Computed values

| Crystal | Space group | Case | Method | Remark | Result |
|---|---|---|---|---|---|
| monoclinic In2Ga2SSe3 | #6 | ultrathin sheet, 2 layers | rev-vdW-DF2 | - | direction-averaged hole mass m_h (harmonic mean) 2.388 m₀ |
| trigonal BaPdSbO6 | #149 | - | PBEsol | - | a 5.253 Å; c 5.769 Å; mass per unit volume 5.558 g cm⁻³; average nearest-neighbor distance ⟨d_NN⟩ 2.053 Å; minimum nearest-neighbour distance 1.972 Å |
| triclinic Cu3Nb2O8 | #2 | copper-site boron (site 1 of 2), 1 in 6 | PBEsol0 | not the ground state | calculated HOMO-LUMO energy gap ΔE_HL 1.884 eV; cell spin magnetic moment 4 Bohr magnetons; highest spin magnetic moment among all atomic sites 0.756 Bohr magnetons |
| orthorhombic Y2Te3(010) surface | #70 | 12.1 Å film | HISS | doubtful: it includes the strain energy of another functional's geometry | surface energy 0.38 J m-2 |
| LaCu10In | Pmmm | Pd substituting for Cu (site 3 of 5), 1 in 20 | PBEsol | - | DOS within ~0.4 eV of E_F 0.406 states/eV per atom |
| NbWMo2 | Immm | (100) surface, 6.3 Å film | optB88-vdW | - | work function 4.04 eV |
| rhombohedral Cs5CuAs2 | #166 | - | HSE06 | doubtful: it includes the strain energy of another functional's geometry | enthalpy of formation -0.34 eV atom⁻¹ |
| rhombohedral KPF6(11-20) surface | #148 | 14.6 Å film | vdW-DF-cx | - | EA 1.26 eV |
| InGa3Al2As6 | P1 | neutral Al vacancy, 36-atom cell, from the pure elements | r2SCAN+D3(BJ) | - | defect formation energy 4.35 eV |
| tetragonal YB4(101) surface | #127 | 6.9 Å film | LDA | - | DOS within ~0.2 eV of E_F 0.191 states/eV per atom |
| cubic VIrAl2 | #225 | iridium-site platinum, 1 in 8 | PBEsol | - | DOS within ~0.4 eV of E_F 0.558 states/eV per atom; near-E_F spin polarization 63.41 %; cell spin magnetic moment 21.36 Bohr magnetons; highest spin magnetic moment among all atomic sites 2.053 Bohr magnetons |
| cubic IrRhZnIn | #215 | - | BEEF-vdW | - | calculated E_gap 0.00 eV |